Task: estimate the LAK on r2SCAN geometries result for a hydroxyl's O at interstitial H (charge -1; with two electrons trapped on metals) in low-density amorphous structure of InGaZnO$_{4}$ at 5.24 grams per cubic centimetre (remark: such values missed their lab check; a learned potential made the glass; some sites may ionize in a larger cell; some sites aren't minima in HSE06; most sites include a lasting rearrangement of the glass; most sites are probably less stable than at charge +1).
Answer: mean abs(C_Q) of ¹⁷O over 32 sites 6.26 MHz, smallest absolute ¹⁷O quadrupole coupling constant C_Q among 32 sites 4.29 MHz, max abs(C_Q) of ¹⁷O over 32 sites 7.51 MHz, 1σ spread in the magnitude of C_Q(¹⁷O) across 32 sites 0.91 MHz, 3-site mean of the magnitude of C_Q = eQV_zz/h for O-17 bound to 1 Ga and 1 Zn 6.82 MHz and 6-site mean of the magnitude of C_Q = eQV_zz/h for O-17 bound to 2 In and 1 Zn 6.61 MHz